r²SCAN gives the v_Si (q = 0) defect in zinc-blende SiGe (54-atom cell) (remark: doubtful) a net magnetic moment of the simulation cell (spin only) of 0.221 Bohr magnetons and a largest local magnetic moment (spin contribution) of 0.015 Bohr magnetons.
PBEsol predicts that a (001)-oriented tetragonal stannous fluoride surface (8.2 Å film) has a nearest-neighbor distance averaged over all atoms of 2.074 Å, a slab thickness d between the centres of the outermost atoms of 7.002 Å and a shortest interatomic distance of 2.071 Å.